Calculated properties

Within HSE06, Pt2CuIn (P4/mmm) (r2SCAN structure) is found to have a ballistic conductance per area (across the (001) plane) of 0.648 ×10¹⁵ S/m², a ballistic conductance per area (across the (100) plane) of 0.474 ×10¹⁵ S/m², a ballistic conductance per area (across the (110) plane) of 0.494 ×10¹⁵ S/m², a ballistic conductance per area (across the (101) plane) of 0.591 ×10¹⁵ S/m² and a ballistic conductance per area (across the (111) plane) of 0.563 ×10¹⁵ S/m². Cu (Fm-3m) (r2SCAN structure) was studied in HSE06, where its ballistic conductance per area (across the (001) plane) equals 1.09 ×10¹⁵ S/m², its ballistic conductance per area (across the (110) plane) equals 1.17 ×10¹⁵ S/m² and its ballistic conductance per area (across the (111) plane) equals 1.13 ×10¹⁵ S/m². Lu2Ir3Si5 (Ibam) (r2SCAN structure, axes c < a < b) was studied in r²SCAN, where its ballistic conductance per area (across the (001) plane) equals 0.295 ×10¹⁵ S/m², its ballistic conductance per area (across the (100) plane) equals 0.222 ×10¹⁵ S/m², its ballistic conductance per area (across the (010) plane) equals 0.242 ×10¹⁵ S/m², its ballistic conductance per area (across the (110) plane) equals 0.245 ×10¹⁵ S/m², its ballistic conductance per area (across the (101) plane) equals 0.284 ×10¹⁵ S/m² and its ballistic conductance per area (across the (011) plane) equals 0.281 ×10¹⁵ S/m². ZrPtAl (P-62m, no. 189) (r2SCAN structure) was studied in PBEsol, where its ballistic conductance per area (across the (0001) plane) equals 0.635 ×10¹⁵ S/m², its ballistic conductance per area (across the (10-10) plane) equals 0.326 ×10¹⁵ S/m², its ballistic conductance per area (across the (11-20) plane) equals 0.321 ×10¹⁵ S/m² and its ballistic conductance per area (across the (10-11) plane) equals 0.569 ×10¹⁵ S/m². Pt5TlP (P4/mmm) (r2SCAN structure) was studied in r²SCAN + spin-orbit coupling, where its ballistic conductance per area (across the (001) plane) equals 0.291 ×10¹⁵ S/m², its ballistic conductance per area (across the (100) plane) equals 0.214 ×10¹⁵ S/m², its ballistic conductance per area (across the (110) plane) equals 0.233 ×10¹⁵ S/m², its ballistic conductance per area (across the (101) plane) equals 0.259 ×10¹⁵ S/m² and its ballistic conductance per area (across the (111) plane) equals 0.255 ×10¹⁵ S/m². Within HSE06, HP-LaPdSn (r2SCAN structure) is found to have a ballistic conductance per area (across the (0001) plane) of 0.226 ×10¹⁵ S/m², a ballistic conductance per area (across the (10-10) plane) of 0.111 ×10¹⁵ S/m², a ballistic conductance per area (across the (11-20) plane) of 0.111 ×10¹⁵ S/m² and a ballistic conductance per area (across the (10-11) plane) of 0.212 ×10¹⁵ S/m². NbRh (Pmma) was studied in r²SCAN + spin-orbit coupling (remark: not checked against measurements; the lattice has imaginary phonons at 295 K in one or more functionals), where its ballistic conductance per area (across the (001) plane) equals 0.897 ×10¹⁵ S/m², its ballistic conductance per area (across the (100) plane) equals 0.681 ×10¹⁵ S/m², its ballistic conductance per area (across the (010) plane) equals 0.963 ×10¹⁵ S/m², its ballistic conductance per area (across the (110) plane) equals 0.970 ×10¹⁵ S/m², its ballistic conductance per area (across the (101) plane) equals 0.885 ×10¹⁵ S/m² and its ballistic conductance per area (across the (011) plane) equals 1.02 ×10¹⁵ S/m². Within r²SCAN + spin-orbit coupling, Nb3B3C (Cmcm) (r2SCAN structure, axes c < a < b) is found to have a ballistic conductance per area (across the (001) plane) of 0.506 ×10¹⁵ S/m², a ballistic conductance per area (across the (100) plane) of 0.537 ×10¹⁵ S/m², a ballistic conductance per area (across the (010) plane) of 0.212 ×10¹⁵ S/m², a ballistic conductance per area (across the (110) plane) of 0.534 ×10¹⁵ S/m², a ballistic conductance per area (across the (101) plane) of 0.505 ×10¹⁵ S/m² and a ballistic conductance per area (across the (011) plane) of 0.505 ×10¹⁵ S/m². Within HSE06, LaGa2 (P6/mmm, no. 191) (r2SCAN structure) (remark: the lattice has imaginary phonons at 295 K in one or more functionals) is found to have a ballistic conductance per area (across the (0001) plane) of 0.356 ×10¹⁵ S/m², a ballistic conductance per area (across the (10-10) plane) of 0.441 ×10¹⁵ S/m², a ballistic conductance per area (across the (11-20) plane) of 0.441 ×10¹⁵ S/m² and a ballistic conductance per area (across the (10-11) plane) of 0.425 ×10¹⁵ S/m². Within HSE06, C14 Laves phase KAu2 (P6_3/mmc, no. 194) (r2SCAN structure) is found to have a ballistic conductance per area (across the (0001) plane) of 0.311 ×10¹⁵ S/m², a ballistic conductance per area (across the (10-10) plane) of 0.330 ×10¹⁵ S/m², a ballistic conductance per area (across the (11-20) plane) of 0.344 ×10¹⁵ S/m² and a ballistic conductance per area (across the (10-11) plane) of 0.376 ×10¹⁵ S/m². SrZnSb2 (Pnma, no. 62) (r2SCAN structure, axes b < c < a) was studied in r²SCAN (remark: without dispersion, so weakly bound layers or chains may lie too far apart; its Fermi surface is small, so slight doping could change this greatly), where its ballistic conductance per area (across the (001) plane) equals 0.0185 ×10¹⁵ S/m², its ballistic conductance per area (across the (100) plane) equals 0.0170 ×10¹⁵ S/m², its ballistic conductance per area (across the (010) plane) equals 0.0212 ×10¹⁵ S/m², its ballistic conductance per area (across the (110) plane) equals 0.0211 ×10¹⁵ S/m², its ballistic conductance per area (across the (101) plane) equals 0.0185 ×10¹⁵ S/m² and its ballistic conductance per area (across the (011) plane) equals 0.0192 ×10¹⁵ S/m². Within r²SCAN + spin-orbit coupling, zirconium tin carbide MAX phase (P6_3/mmc, no. 194) (r2SCAN structure) is found to have a ballistic conductance per area (across the (0001) plane) of 0.327 ×10¹⁵ S/m², a ballistic conductance per area (across the (10-10) plane) of 0.549 ×10¹⁵ S/m², a ballistic conductance per area (across the (11-20) plane) of 0.553 ×10¹⁵ S/m² and a ballistic conductance per area (across the (10-11) plane) of 0.548 ×10¹⁵ S/m². AuTl2 (I4/mcm, no. 140) (r2SCAN structure) was studied in r²SCAN + spin-orbit coupling, where its ballistic conductance per area (across the (001) plane) equals 0.384 ×10¹⁵ S/m², its ballistic conductance per area (across the (100) plane) equals 0.449 ×10¹⁵ S/m², its ballistic conductance per area (across the (110) plane) equals 0.454 ×10¹⁵ S/m², its ballistic conductance per area (across the (101) plane) equals 0.401 ×10¹⁵ S/m² and its ballistic conductance per area (across the (111) plane) equals 0.417 ×10¹⁵ S/m². Within LAK, RhSb (Pnma, no. 62) (r2SCAN structure, axes b < a < c) is found to have a ballistic conductance per area (across the (111) plane) of 0.380 ×10¹⁵ S/m². Within r²SCAN + spin-orbit coupling, YAgSb2 (P4/nmm, no. 129) (r2SCAN structure) is found to have a ballistic conductance per area (across the (001) plane) of 0.104 ×10¹⁵ S/m², a ballistic conductance per area (across the (100) plane) of 0.340 ×10¹⁵ S/m², a ballistic conductance per area (across the (110) plane) of 0.300 ×10¹⁵ S/m², a ballistic conductance per area (across the (101) plane) of 0.320 ×10¹⁵ S/m² and a ballistic conductance per area (across the (111) plane) of 0.290 ×10¹⁵ S/m². Within LAK, Y2Ir3Ge5 (Ibam, no. 72) (r2SCAN structure, axes c < a < b) is found to have a ballistic conductance per area (across the (111) plane) of 0.248 ×10¹⁵ S/m². blue gold (AuIn2) was studied in RPBE (remark: not checked against measurements), where its ballistic conductance per area (across the (001) plane) equals 0.597 ×10¹⁵ S/m², its ballistic conductance per area (across the (110) plane) equals 0.623 ×10¹⁵ S/m², its ballistic conductance per area (across the (111) plane) equals 0.643 ×10¹⁵ S/m² and its ballistic conductance per area (mean over all planes) equals 0.622 ×10¹⁵ S/m². Within LAK, SrRu2As2 (I4/mmm, no. 139) (r2SCAN structure) is found to have a ballistic conductance per area (across the (001) plane) of 0.298 ×10¹⁵ S/m², a ballistic conductance per area (across the (100) plane) of 0.336 ×10¹⁵ S/m², a ballistic conductance per area (across the (110) plane) of 0.327 ×10¹⁵ S/m², a ballistic conductance per area (across the (101) plane) of 0.342 ×10¹⁵ S/m² and a ballistic conductance per area (across the (111) plane) of 0.328 ×10¹⁵ S/m². bcc rubidium (r2SCAN structure) was studied in r²SCAN, where its ballistic conductance per area (across the (001) plane) equals 0.285 ×10¹⁵ S/m², its ballistic conductance per area (across the (110) plane) equals 0.283 ×10¹⁵ S/m² and its ballistic conductance per area (across the (111) plane) equals 0.284 ×10¹⁵ S/m². Within r²SCAN + spin-orbit coupling, SrSn3 (R-3m) (r2SCAN structure) is found to have a ballistic conductance per area (across the (0001) plane) of 0.258 ×10¹⁵ S/m², a ballistic conductance per area (across the (10-10) plane) of 0.246 ×10¹⁵ S/m², a ballistic conductance per area (across the (11-20) plane) of 0.249 ×10¹⁵ S/m² and a ballistic conductance per area (across the (10-11) plane) of 0.246 ×10¹⁵ S/m². Within PBEsol, ThCr2Si2-type BaRh2As2 (r2SCAN structure) is found to have a ballistic conductance per area (across the (001) plane) of 0.462 ×10¹⁵ S/m², a ballistic conductance per area (across the (100) plane) of 0.514 ×10¹⁵ S/m², a ballistic conductance per area (across the (110) plane) of 0.533 ×10¹⁵ S/m², a ballistic conductance per area (across the (101) plane) of 0.521 ×10¹⁵ S/m² and a ballistic conductance per area (across the (111) plane) of 0.536 ×10¹⁵ S/m². ScAu4 (I4/m, no. 87) (r2SCAN structure) was studied in r²SCAN, where its ballistic conductance per area (across the (001) plane) equals 0.420 ×10¹⁵ S/m², its ballistic conductance per area (across the (100) plane) equals 0.437 ×10¹⁵ S/m², its ballistic conductance per area (across the (110) plane) equals 0.446 ×10¹⁵ S/m², its ballistic conductance per area (across the (101) plane) equals 0.449 ×10¹⁵ S/m² and its ballistic conductance per area (across the (111) plane) equals 0.458 ×10¹⁵ S/m². Within HSE06, BaPdSb2 (Cmcm) (r2SCAN structure, axes a < c < b) (remark: without dispersion, so weakly bound layers or chains may lie too far apart) is found to have a ballistic conductance per area (across the (001) plane) of 0.316 ×10¹⁵ S/m², a ballistic conductance per area (across the (100) plane) of 0.252 ×10¹⁵ S/m², a ballistic conductance per area (across the (010) plane) of 0.135 ×10¹⁵ S/m², a ballistic conductance per area (across the (110) plane) of 0.247 ×10¹⁵ S/m², a ballistic conductance per area (across the (101) plane) of 0.301 ×10¹⁵ S/m² and a ballistic conductance per area (across the (011) plane) of 0.310 ×10¹⁵ S/m². Within r²SCAN, ZrAl3-type Pd3In (I4/mmm) (r2SCAN structure) is found to have a ballistic conductance per area (across the (001) plane) of 0.218 ×10¹⁵ S/m², a ballistic conductance per area (across the (100) plane) of 0.251 ×10¹⁵ S/m², a ballistic conductance per area (across the (110) plane) of 0.244 ×10¹⁵ S/m², a ballistic conductance per area (across the (101) plane) of 0.247 ×10¹⁵ S/m² and a ballistic conductance per area (across the (111) plane) of 0.246 ×10¹⁵ S/m².